DFT results

[r²SCAN+rVV10] a-InGaZnO₄ (6.9 OH/nm²), I atom (bonded to Zn of the surface; accepting an H bond from O) of reacted SiH2I2 (split into SiH2 (on O), I (on Zn) and I (on In)), 0.86 nm⁻² coverage (remark: one small patch, and a learned potential made the glass; the surface is metastable, as it has a lower form; other products may be lower): adsorbate–substrate bond distance d(I–Zn) = 2.52 Å, accepted H-bond length (H···acceptor, O donor) = 2.62 Å, Δz above the uppermost heavy atom of the adsorbate-free surface = 1.4 Å